Computed values

formula, symmetry, functional, result
rhombohedral CoNiSi₄, "R-3m, rhombohedral", r²SCAN, ⟨q_Bader⟩(Co) -1.14 e; ⟨q_Bader⟩(Ni) -1.09 e; ⟨q_Bader⟩(Si) 0.56 e
tetragonal ScRh₄, "I4/m, tetragonal", r²SCAN, ⟨q_Bader⟩(Sc) 1.59 e; ⟨q_Bader⟩(Rh) -0.40 e
monoclinic Ti₃CO, "C2/c, monoclinic", r²SCAN, ⟨q_Bader⟩(Ti) 1.23 e; ⟨q_Bader⟩(C) -2.20 e; ⟨q_Bader⟩(O) -1.48 e
TiNbMo2, P4/mmm, r²SCAN, ⟨q_Bader⟩(Ti) 1.14 e; ⟨q_Bader⟩(Nb) 0.46 e; ⟨q_Bader⟩(Mo) -0.80 e